## monoclinic HfO2, point defect Al_Hf, charge state -1
r²SCAN results
remark: such values missed their lab check, which had only other elements; the frozen core may make Hf's shifts 10 to 20% too large
initial-state Hf 4f binding-energy shift from the perfect crystal (one atom 3.7 Å from the defect's centre): -0.40 eV

## ZrHfO4 (space group Pc, #7), V_Zr–F_O pair, polar orthorhombic phase, alternating Hf/Zr (001) layers, charge state -1, O site coordinated by 2 Hf (2.04–2.13 Å) and 1 Zr (2.17 Å)
r²SCAN results
remark: such values missed their lab check, which had only other elements; the frozen core may make Hf's shifts 10 to 20% too large
initial-state Hf 4f binding-energy shift from the perfect crystal (one atom 2.6 Å from the defect's centre): -0.14 eV
initial-state Hf 4f binding-energy shift from the perfect crystal (one atom 2.8 Å from the defect's centre): 0.11 eV

## HfSiO4 (space group I41/amd), F on O's site next to interstitial H, charge 0
r²SCAN results
remark: such values missed their lab check, which had only other elements
initial-state Hf 4f binding-energy shift from the perfect crystal (one atom 2.3 Å from the defect's centre): 0.30 eV
initial-state Hf 4f binding-energy shift from the perfect crystal (one atom 2.5 Å from the defect's centre): 0.15 eV
initial-state Hf 4f binding-energy shift from the perfect crystal (one atom 4.0 Å from the defect's centre): -0.19 eV